Compound; Space group; Functional; Remark; Result
rhombohedral K2ICl; R-3m, no. 166; r2SCAN + SOC; -; "spin-orbit-induced spin splitting in the valence band 0.00 meV; valence-band spin-splitting constant 0.00 eV Å; spin splitting of the conduction band 0.00 meV; spin-splitting coefficient α for conduction electrons 0.00 eV Å"
Co2TiO4; Imma; r2SCAN+U; -; "electron effective mass for density of states calculations 0.91 mₑ; electron effective density of states (Nc) at 300 K 2.2e+19 cm^-3; energy separation to the next conduction band of the same spin 0.42 eV; spin splitting between the conduction band edges 0.14 eV; hole effective mass 1.1 mₑ; density-of-states mass md* for holes 0.69 mₑ"
rhombohedral NaTl2AsI6; R3, no. 146; r2SCAN+rVV10; -; "average volume of sodium atoms by Bader partitioning 9.9 Å3; average volume of thallium atoms by Bader partitioning 35.4 Å3; average volume of arsenic atoms by Bader partitioning 18.2 Å3; average volume of iodine atoms by Bader partitioning 47.7 Å3"
double perovskite La2MnTiO6; -; r2SCAN+U; -; "11 component of the elastic stiffness tensor in Voigt notation 270 GPa; 12 component of the elastic stiffness tensor in Voigt notation 121 GPa; 13 component of the elastic stiffness tensor in Voigt notation 121 GPa; 22 component of the elastic stiffness tensor in Voigt notation 217 GPa; 23 component of the elastic stiffness tensor in Voigt notation 111 GPa; 33 component of the elastic stiffness tensor in Voigt notation 249 GPa"
orthorhombic intermetallic CuAg4Ga2; Cmmm, no. 65; DFT (r2SCAN); -; "real part of the dielectric function at 633 nm -14; imaginary relative permittivity (2nk) at 633 nm 21"
La3InGe2; Immm; DFT (r2SCAN); -; "worst-axis ρ0λ 53.2 ×10⁻¹⁶ Ω m²; transport spin polarization Pt 20 %"
tetragonal RbKH2Cl4; I422, no. 97; DFT (r2SCAN); -; energy separation between the two highest valence bands 0.00 eV
hexagonal intermetallic NaHg2; P6/mmm, no. 191; DFT (r2SCAN); -; "ε″ (interband, 3 eV) 11; ε″ (interband, 5 eV) 1.6"
CaMg5Rh6; Immm; DFT (r2SCAN); -; "average volume of calcium atoms by Bader partitioning 11.1 Å3; average volume of magnesium atoms by Bader partitioning 5.3 Å3; average volume of rhodium atoms by Bader partitioning 24.7 Å3"
cubic nickel gold nitride (Ni3AuN); Pm-3m, no. 221; DFT (r2SCAN); -; "Bader partial charge averaged over Ni sites 0.58 e; Bader partial charge averaged over Au sites -0.52 e; Bader partial charge averaged over N sites -1.21 e"
orthorhombic Ac4BCl5; Immm, no. 71; r2SCAN+rVV10; -; density of states at the Fermi level with spin-orbit coupling 0.41 per eV per atom
orthorhombic intermetallic MoCr; Imma, no. 74; DFT (r2SCAN); -; "Fermi-level DOS projected onto Mo 4d orbitals (per eV per Mo atom) 0.23; Fermi-level DOS projected onto Cr 3d orbitals (per eV per Cr atom) 0.28"
hexagonal intermetallic Sc6Mn5Al7; P6_3/mcm, no. 193; DFT (r2SCAN); -; "Bader partial charge averaged over Sc sites 1.41 e; Bader partial charge averaged over Mn sites -1.05 e; Bader partial charge averaged over Al sites -0.46 e"
orthorhombic tungsten molybdenum carbide (WMoC2); Pmm2, no. 25; DFT (r2SCAN); metallic, and in good metals electrons carry most of the heat; "bulk modulus divided by modulus of rigidity 1.40; longitudinal sound velocity 7.85 km/s; transverse sound velocity 4.74 km/s; Debye velocity 5.24 km/s; Debye temp. 716 K; theoretical minimum κL 2.0 W m-1 K-1"
orthorhombic K2Se2S; Cmc2_1, no. 36; r2SCAN+rVV10; -; "electron m* (∥ a) 0.24 mₑ; electron effective mass along c 0.66 mₑ; me*[010] 4.2 mₑ"
Sc5PdAu4; P4/mmm; DFT (r2SCAN); -; "L* value 64; colour parameter a* 18; CIE 1976 b* coordinate 12; chroma C* 22"